WMn2Ge (space group I4/mmm) by r²SCAN -> electrons per atom (filled shells, Mn 3d) 5.7, band centre from the Fermi level (filled shells, Mn 3d) -3.07 eV, electrons per atom (filled shells, W 5d) 5.3, band centre from the Fermi level (filled shells, W 5d) -2.89 eV, electrons per atom (filled shells, Ge 4s) 1.4, band centre from the Fermi level (filled shells, Ge 4s) -10.27 eV
orthorhombic palladium disulfide (space group Pbca) by r2SCAN+rVV10 shifted to the HSE06 gap -> refractive index at 589 nm (along a) 4.98, refractive index at 589 nm (along b) 4.67, refractive index at 589 nm (along c) 3.21